DFT results

A Ga atom (neighbours O at 1.84, 1.89 and 1.91 Å; H at 1.52 Å; nearest metal Ga at 2.68 Å; 1.52 Å from the defect) at an O vacancy holding one H (charge -1; as H on metal; the missing O was bonded to 2 In and 2 Ga; nearest metals In at 1.8 Å, Ga at 2.0 Å, In at 2.1 Å, Ga at 2.5 Å and Ga at 3.7 Å) in In-Ga-O in the amorphous phase (In:Ga at. ratio 1:2) was studied in r2SCAN ΔSCF (remark: not checked against measurements; a learned potential made the glass; metals trap two of the electrons, and in HSE06 such forms are almost never as stable as charge +1; without the cell's charged background, about 0.2 eV higher per unit of positive charge), where its core-level Ga 2p binding-energy shift (relative to its element's mean in the defect-free film) equals -0.11 eV.
the CHCH$_2$NH$_2$ adsorbate on the Co/Si-terminated CoSi$_2$(110) facet was studied in rev-vdW-DF2, where its net Bader charge on the adsorbate equals -1.10 e, its work function change on adsorption (one adsorbate per 1.21 nm²) equals -0.85 eV and its highest harmonic wavenumber of the adsorbate equals 3391 cm-1.
Within LAK on r2SCAN geometries, an O atom (bonded to 1 In, 2 Ga and 1 Zn; 2.83 Å from the defect) at interstitial H (charge +1; as a hydroxyl; nearest metals Zn at 2.5 Å, In at 2.5 Å, In at 2.8 Å, In at 2.9 Å and Ga at 2.9 Å) in amorphous oxide with a metal composition of In:Ga:Zn = 3:1:2 (remark: such values missed their lab check; a learned potential made the glass) is found to have a quadrupole coupling C_Q of ¹⁷O of 3.00 MHz.
A Ga atom (bonded to 6 O; 3.66 Å from the defect) at an O vacancy holding two H (charge 0; as two H on metals; the missing O was bonded to 2 In and 2 Ga; nearest metals Ga at 2.0 Å, Ga at 2.0 Å, In at 2.6 Å, In at 2.6 Å and Ga at 3.5 Å) in In-Ga-O in the amorphous phase (In:Ga at. ratio 2:1) was studied in HSE06 on r2SCAN geometries (remark: such values missed their lab check; a learned potential made the glass; the sign means little, as η is near 1), where its quadrupole coupling C_Q of ⁷¹Ga equals 12.7 MHz.
One impact of a neutral 25 eV He atom on bare W(100) (incident along the normal, on a line that passes 1.86 Å from W at the top and 1.99 Å from W at the top, slab at 0 K) was studied in RPBE on r2SCAN geometries (remark: not checked against measurements; one trajectory, not a mean), where its lasting energy change (of the relaxed slab holding the He and whatever left it, at rest, over the untouched slab and the free projectile) equals 6.48 eV.
Within DFT-r2SCAN, an added boron atom in amorphous Al$_{60}$Ti$_{40}$ (in one cell, at the most stable site, with nearby atoms Al 2.18, Al 2.23, Ti 2.34, Ti 2.38, Ti 2.41, Al 2.42, Ti 2.42, Al 2.44 Å away) (remark: a most stable site has a host atom moved to another place, and a lower one may have been missed; a learned potential made the glass) is found to have a vibrational frequency of B in the fixed host (lowest of three modes) of 328 cm⁻¹, a vibrational frequency of B in the fixed host (middle of three modes) of 426 cm⁻¹ and a vibrational frequency of B in the fixed host (highest of three modes) of 548 cm⁻¹.
the reaction NiCl2* + B* → NiCl* + BCl* on Ni(111) was studied in rev-vdW-DF2 (remark: this method missed its lab check; the saddle is only one stage's, and another may be higher; a lower path, on which other bonds change too, may exist; DFT didn't follow the whole path), where its activation barrier from the separately adsorbed reactants equals 0.49 eV.
Mg-substituted AlAs (F-43m, 3.12% Mg occupancy on the Al site, 6.8×10²⁰ cm⁻³) (neutral dopants on a regular lattice, r2SCAN cell of the dopant-free crystal, SOC off) was studied in HSE06 on r2SCAN geometries (remark: not checked against measurements), where its number of free holes per dopant equals 1 and its computed band gap of the undoped host equals 2.086 eV.
Within HISS, C on O's site next to interstitial H in α-Al2O3 (space group R-3c) (net spin 0 μB at charge +3 and 1 μB at charge +2, in a metastable form at charge +2) (remark: it has rearranged away from the named sites; one charge is never the lowest (negative U)) is found to have a mass-weighted displacement ΔQ between the charge states (+3/+2) of 3.52 amu^½ Å and a largest displacement of an atom between the charge states (+3/+2) of 0.66 Å.
wurtzite AlN co-doped with Zn (25% of cation sites) and Ge (25% of cation sites) (zero stress, one Al$_{24}$Zn$_{12}$Ge$_{12}$N$_{48}$ SQS supercell, coherent switching path through the planar layered-hexagonal structure) was studied in r2SCAN+rVV10, where its mean travel of the anions relative to the cations equals 1.248 Å and its effective charge of an anion over its travel equals -2.97 e.
Within rev-vdW-DF2, CH$_3$O on Al-terminated ZrAl$_3$(110) with the ZrAl₃-type (D0₂₃) structure is found to have a shortest bond from adsorbate O to surface Al of 1.91 Å, a C-H bond length within the adsorbate of 1.10 Å and a C-O bond length within the adsorbate of 1.45 Å.
Within DFT-HSE06, a regular Si-O bond near the interface of nitrided SiO2 on Si0.75Ge0.25(110) strained to Si (0.0 Å into the amorphous SiO2 from interface 1, total charge 0, reaction: among the atoms of Si-O + H2, a step that breaks H-H and forms Si-H and O-H) (remark: one path at one site in one model; a more direct path may be much lower; not checked against measurements) is found to have an energy of the transition state relative to the neutral site alone and H2 in the gas of 2.29 eV.
Within DFT-r2SCAN, Ru (space group P63/mmc) (in shear on (10-11) along [-12-10], other stresses relaxed) (remark: this method missed its lab check; in r2SCAN an instability sets in before the peak) is found to have an ideal shear strength (first peak of the true stress) of 26.2 GPa and a ratio of the ideal strength to the shear modulus of 0.130.
Within ωB97M-V//ωB97X-D3(BJ), the gas-phase reaction Mo(MeCp)(CO)(NO) + Si(OH)(OSiH3)3 → MoH(OSi(OSiH3)3)(MeCp)(CO)(NO) (second reactant: a molecular model of a lone silanol; surface modeled: silica) (remark: not checked against measurements) is found to have an activation enthalpy at 298 K (from separated reactants, singlet path) of -31.5 kJ/mol.
Within RPBE + harmonic transition-state theory on rescaled r2SCAN geometries and vibrations, migration of the Cl interstitial in palladium silicide (space group P$\bar{6}$2m, no. 189) (kick-out of Pd by Cl en route, slow direction, weak anisotropy) (remark: not checked against measurements; the whole cell distorts at a saddle, so it may depend much on the cell's size; the small cell strains the saddle, raising its energy; the barrier within one plane is at rougher settings; one hop wasn't confirmed by a DFT saddle, so a barrier may be higher; a lower path may have been missed) is found to have a log10 of the diffusivity in m²/s (100 °C) of -32.5, a log10 of the diffusivity in m²/s (400 °C) of -20.7, a log10 of the diffusivity in m²/s (800 °C) of -15.5, an activation energy of diffusion (Arrhenius slope at 400 °C) of 1.86 eV and a log10 of the diffusion prefactor D0 in m²/s (400 °C) of -6.8.
A C atom (in C3H3N2; bonded to H, C and N; one of 2 alike) of reacted imidazole (split into C3H3N2 (on Mo) and H (on Mo)) on Mo(110), with half a layer of O in threefold hollows (2×1) (coverage 0.89 per nm²) was studied in RPBE ΔSCF on r2SCAN+rVV10 geometries (remark: not checked against measurements; other products may be lower), where its core-level C 1s binding-energy shift (relative to C bonded to H, C and N in gaseous imidazole, a mean over 2 such atoms, after adding the adsorbate-free surface's work function) equals -0.93 eV.